DFT results

γ-Mg2SiO4, +3% biaxial strain in the (110) plane / DFT-r2SCAN / theoretical band gap 5.25 eV; vs experimental value: unstrained Mg2SiO4 (forsterite, Pnma): band gap = 7.8 eV
HfTaV2Ge2 (space group P4mm, #99) / rSCAN / theoretical band gap 0.00 eV